Relaxed structures from a DFT study of As on Si's site next to Mg on Si's site in SiC (P63mc); 4H polytype

They can include metastable forms, forms that only their symmetry keeps from distorting, and reference structures, such as a clean host or a free molecule. Many lattices were held, and may come from another functional. Learned potentials proposed many of the starting structures, and made any amorphous part.

A supercell with the defect (1 As, 48 C, 1 Mg and 46 Si atoms, charge -1), relaxed in r2SCAN:
96
Lattice="9.2337 5.3311 0 -9.2337 5.3311 0 0 5.3311 10.0772" pbc="T T T"
Si -4.634 7.982 0.006
Si 1.542 7.998 0.001
C 1.539 2.665 1.886
C -6.156 5.331 1.886
C -3.077 5.33 1.888
C 0.001 5.331 1.887
C 3.08 5.33 1.887
C 6.157 5.33 1.928
C -4.615 7.995 1.895
C -1.537 7.994 1.89
C 1.54 7.995 1.894
C 4.618 7.996 1.887
C 0.002 10.661 1.889
C -1.537 2.666 2.064
Si -0.014 1.79 2.534
Si -4.612 4.443 2.515
Si -1.536 4.424 2.532
Si 1.533 4.437 2.515
Si 4.602 4.432 2.53
Si -6.164 7.106 2.516
Si -3.074 7.098 2.521
Si 0.004 7.099 2.521
Si 3.083 7.11 2.517
Si 6.176 7.145 2.545
Si -1.515 9.763 2.533
Si 1.54 9.773 2.519
C 1.542 4.439 4.411
C -1.537 4.464 4.436
C -6.154 7.104 4.409
C -3.075 7.11 4.416
C 0.001 7.111 4.415
C 3.079 7.103 4.409
C 6.138 7.099 4.435
C -4.616 9.771 4.415
C -1.537 9.775 4.419
C 1.542 9.77 4.412
C 4.617 9.77 4.412
C 0.021 12.431 4.433
Si -3.078 5.333 5.038
Si 0.004 5.334 5.04
Si 3.076 5.33 5.04
Si -7.691 7.994 5.044
Si -4.619 7.993 5.033
Si 1.543 7.994 5.035
Si 4.612 7.992 5.042
Si 7.7 8 5.021
Si -3.08 10.666 5.046
Si 0.007 10.668 5.044
Si 3.077 10.66 5.035
Si -1.537 7.998 5.057
C 0.013 5.33 6.917
C -4.627 7.994 6.909
C -1.538 7.999 6.943
C 1.549 7.992 6.909
C 4.611 7.997 6.925
C -6.152 10.662 6.927
C -3.077 10.668 6.916
C 0 10.67 6.915
C 3.071 10.661 6.924
C 6.143 10.659 6.923
C -1.537 13.329 6.921
C 1.542 13.332 6.927
Si -1.535 6.205 7.545
Si 6.154 8.876 7.534
Si 4.609 11.558 7.529
Si 1.539 6.225 7.555
Si -6.158 8.887 7.563
Si -3.1 8.899 7.574
Si 0.026 8.901 7.573
Si 3.075 8.885 7.563
Si -1.538 11.548 7.552
Si -4.615 11.552 7.561
Si 1.534 11.556 7.561
Si 0.002 14.218 7.56
C -1.508 6.056 9.374
C 1.534 6.227 9.449
C 6.146 8.823 9.445
C -3.242 8.981 9.384
C 0.175 8.986 9.379
C -1.538 11.545 9.447
C 4.59 11.573 9.438
C -6.188 8.892 9.456
C 3.11 8.891 9.457
C -4.633 11.576 9.455
C 1.558 11.583 9.455
C 0.012 14.191 9.457
Si -4.622 8.049 10.065
Mg -1.527 8.032 10.055
Si 1.54 8.022 10.059
Si -6.161 10.667 10.068
Si -3.097 10.653 10.059
Si 0.025 10.654 10.057
Si 3.06 10.657 10.074
As 6.176 10.651 10.061
Si -1.515 13.301 10.076
Si 0.008 15.971 10.069

A supercell with the defect (1 As, 48 C, 1 Mg and 46 Si atoms, charge -1), relaxed in HSE06:
96
Lattice="9.2337 5.3311 0 -9.2337 5.3311 0 0 5.3311 10.0772" pbc="T T T"
Si -4.633 7.982 0.006
Si 1.541 7.999 0.001
C 1.54 2.664 1.887
C -6.156 5.331 1.887
C -3.077 5.33 1.888
C 0.001 5.331 1.887
C 3.08 5.33 1.888
C 6.157 5.33 1.924
C -4.615 7.995 1.895
C -1.537 7.994 1.89
C 1.54 7.995 1.895
C 4.617 7.996 1.887
C 0.002 10.662 1.889
C -1.537 2.666 2.069
Si -0.013 1.79 2.535
Si -4.612 4.443 2.514
Si -1.536 4.425 2.533
Si 1.533 4.437 2.515
Si 4.602 4.432 2.53
Si -6.164 7.106 2.516
Si -3.074 7.098 2.521
Si 0.004 7.099 2.521
Si 3.083 7.11 2.517
Si 6.175 7.144 2.546
Si -1.516 9.764 2.532
Si 1.54 9.774 2.519
C 1.542 4.439 4.411
C -1.537 4.465 4.437
C -6.154 7.103 4.409
C -3.076 7.11 4.416
C 0.001 7.11 4.415
C 3.079 7.103 4.409
C 6.138 7.099 4.436
C -4.616 9.771 4.415
C -1.538 9.775 4.418
C 1.542 9.77 4.412
C 4.617 9.77 4.412
C 0.022 12.43 4.433
Si -3.079 5.333 5.038
Si 0.005 5.334 5.04
Si 3.077 5.33 5.04
Si -7.691 7.994 5.044
Si -4.619 7.992 5.033
Si 1.543 7.994 5.034
Si 4.612 7.992 5.042
Si 7.7 7.999 5.019
Si -3.08 10.666 5.046
Si 0.007 10.667 5.043
Si 3.077 10.66 5.035
Si -1.537 7.998 5.056
C 0.014 5.33 6.917
C -4.627 7.994 6.909
C -1.538 8 6.942
C 1.549 7.992 6.909
C 4.611 7.997 6.926
C -6.152 10.662 6.927
C -3.077 10.668 6.916
C 0 10.67 6.915
C 3.071 10.661 6.925
C 6.143 10.659 6.923
C -1.537 13.329 6.921
C 1.542 13.332 6.928
Si -1.535 6.205 7.544
Si 6.154 8.876 7.534
Si 4.608 11.558 7.53
Si 1.54 6.225 7.555
Si -6.158 8.887 7.563
Si -3.1 8.899 7.572
Si 0.026 8.9 7.572
Si 3.075 8.885 7.563
Si -1.538 11.548 7.552
Si -4.615 11.551 7.561
Si 1.533 11.556 7.561
Si 0.002 14.218 7.56
C -1.51 6.053 9.374
C 1.535 6.227 9.45
C 6.146 8.826 9.446
C -3.244 8.982 9.383
C 0.178 8.988 9.378
C -1.539 11.546 9.447
C 4.592 11.571 9.439
C -6.189 8.892 9.456
C 3.111 8.892 9.458
C -4.633 11.576 9.455
C 1.559 11.584 9.455
C 0.012 14.191 9.457
Si -4.623 8.049 10.064
Mg -1.527 8.032 10.056
Si 1.542 8.022 10.059
As 6.174 10.649 10.06
Si -6.16 10.667 10.068
Si -3.098 10.654 10.058
Si 0.025 10.656 10.056
Si 3.06 10.657 10.074
Si -1.516 13.302 10.075
Si 0.008 15.97 10.068

A supercell with the defect (1 As, 48 C, 1 Mg and 46 Si atoms, charge -1), relaxed in PBEsol:
96
Lattice="9.2337 5.3311 0 -9.2337 5.3311 0 0 5.3311 10.0772" pbc="T T T"
Si -4.633 7.982 0.007
Si 1.541 7.999 0.002
C 1.54 2.664 1.886
C -6.155 5.33 1.886
C -3.076 5.331 1.888
C 0.001 5.332 1.887
C 3.079 5.33 1.888
C 6.156 5.33 1.929
C -4.615 7.994 1.896
C -1.537 7.994 1.89
C 1.54 7.995 1.895
C 4.617 7.995 1.887
C 0.003 10.662 1.889
C -1.536 2.666 2.066
Si -0.01 1.788 2.534
Si -4.612 4.442 2.515
Si -1.536 4.427 2.532
Si 1.533 4.436 2.515
Si 4.601 4.432 2.531
Si -6.163 7.106 2.517
Si -3.074 7.099 2.521
Si 0.004 7.1 2.521
Si 3.082 7.109 2.518
Si 6.173 7.143 2.546
Si -1.515 9.764 2.533
Si 1.541 9.773 2.519
C 1.543 4.439 4.411
C -1.536 4.466 4.436
C -6.154 7.103 4.409
C -3.075 7.111 4.416
C 0.001 7.111 4.414
C 3.079 7.102 4.408
C 6.138 7.099 4.436
C -4.616 9.771 4.416
C -1.538 9.775 4.418
C 1.542 9.77 4.412
C 4.617 9.77 4.412
C 0.023 12.43 4.432
Si -3.079 5.333 5.039
Si 0.005 5.335 5.04
Si 3.077 5.33 5.041
Si -7.69 7.994 5.044
Si -4.619 7.992 5.033
Si 1.543 7.994 5.034
Si 4.611 7.993 5.043
Si 7.7 8 5.017
Si -3.08 10.666 5.046
Si 0.007 10.667 5.043
Si 3.077 10.66 5.035
Si -1.537 7.998 5.055
C 0.014 5.33 6.917
C -4.626 7.994 6.908
C -1.538 8 6.94
C 1.549 7.991 6.909
C 4.61 7.997 6.927
C -6.152 10.662 6.928
C -3.076 10.668 6.916
C -0.001 10.669 6.914
C 3.07 10.661 6.925
C 6.142 10.659 6.924
C -1.536 13.329 6.919
C 1.542 13.332 6.929
Si -1.536 6.206 7.541
Si 6.154 8.876 7.534
Si 4.607 11.558 7.53
Si 1.54 6.225 7.555
Si -6.158 8.887 7.564
Si -3.099 8.898 7.57
Si 0.024 8.9 7.569
Si 3.073 8.885 7.564
Si -1.538 11.549 7.551
Si -4.614 11.551 7.562
Si 1.532 11.556 7.562
Si 0.001 14.219 7.56
C -1.507 6.058 9.373
C 1.536 6.227 9.45
C 6.147 8.821 9.444
C -3.242 8.981 9.383
C 0.176 8.987 9.378
C -1.539 11.546 9.447
C 4.587 11.572 9.438
C -6.188 8.892 9.456
C 3.11 8.891 9.458
C -4.632 11.575 9.455
C 1.557 11.584 9.455
C 0.012 14.192 9.457
Si -4.624 8.047 10.066
Mg -1.526 8.033 10.056
Si 1.543 8.019 10.061
Si -6.158 10.666 10.068
Si -3.096 10.655 10.059
Si 0.024 10.658 10.058
Si 3.058 10.656 10.075
As 6.173 10.651 10.061
Si -1.515 13.303 10.076
Si 0.011 15.97 10.069

A supercell with the defect (1 As, 48 C, 1 Mg and 46 Si atoms, charge -1), relaxed in RPBE:
96
Lattice="9.2337 5.3311 0 -9.2337 5.3311 0 0 5.3311 10.0772" pbc="T T T"
Si -4.633 7.981 0.007
Si 1.541 7.999 0.002
C 1.54 2.664 1.886
C -6.156 5.33 1.886
C -3.076 5.33 1.888
C 0.001 5.332 1.887
C 3.079 5.33 1.888
C 6.156 5.331 1.935
C -4.615 7.994 1.896
C -1.537 7.994 1.89
C 1.54 7.995 1.895
C 4.617 7.995 1.887
C 0.003 10.662 1.889
C -1.536 2.666 2.066
Si -0.011 1.789 2.534
Si -4.612 4.442 2.515
Si -1.536 4.427 2.533
Si 1.533 4.436 2.515
Si 4.6 4.432 2.532
Si -6.163 7.106 2.517
Si -3.074 7.099 2.522
Si 0.004 7.099 2.521
Si 3.082 7.109 2.517
Si 6.173 7.144 2.547
Si -1.515 9.764 2.534
Si 1.54 9.773 2.519
C 1.543 4.439 4.41
C -1.537 4.466 4.436
C -6.154 7.103 4.409
C -3.075 7.111 4.416
C 0.001 7.111 4.414
C 3.079 7.102 4.408
C 6.137 7.099 4.436
C -4.617 9.771 4.416
C -1.537 9.775 4.419
C 1.542 9.77 4.411
C 4.617 9.77 4.412
C 0.023 12.43 4.432
Si -3.079 5.333 5.038
Si 0.005 5.335 5.039
Si 3.076 5.33 5.04
Si -7.69 7.994 5.044
Si -4.619 7.992 5.032
Si 1.543 7.993 5.034
Si 4.611 7.993 5.043
Si 7.7 8 5.017
Si -3.08 10.666 5.046
Si 0.007 10.667 5.043
Si 3.077 10.66 5.035
Si -1.537 7.998 5.056
C 0.014 5.33 6.916
C -4.626 7.995 6.908
C -1.538 8 6.942
C 1.549 7.991 6.909
C 4.61 7.997 6.926
C -6.152 10.662 6.928
C -3.076 10.668 6.916
C -0.001 10.669 6.914
C 3.07 10.661 6.924
C 6.142 10.659 6.924
C -1.536 13.329 6.919
C 1.542 13.332 6.928
Si -1.535 6.206 7.541
Si 6.155 8.875 7.533
Si 4.607 11.558 7.529
Si 1.54 6.225 7.555
Si -6.158 8.887 7.564
Si -3.099 8.898 7.571
Si 0.025 8.9 7.57
Si 3.073 8.885 7.564
Si -1.538 11.549 7.551
Si -4.614 11.551 7.562
Si 1.532 11.556 7.561
Si 0.001 14.218 7.56
C -1.503 6.062 9.372
C 1.536 6.227 9.45
C 6.147 8.817 9.442
C -3.241 8.98 9.384
C 0.176 8.987 9.379
C -1.538 11.544 9.447
C 4.583 11.576 9.436
C -6.189 8.892 9.456
C 3.11 8.891 9.458
C -4.632 11.574 9.455
C 1.557 11.584 9.455
C 0.011 14.191 9.457
Si -4.625 8.048 10.066
Mg -1.526 8.034 10.057
Si 1.543 8.02 10.06
Si -6.159 10.667 10.068
Si -3.096 10.654 10.059
Si 0.024 10.656 10.057
Si 3.057 10.656 10.074
As 6.174 10.652 10.061
Si -1.515 13.302 10.075
Si 0.012 15.97 10.069
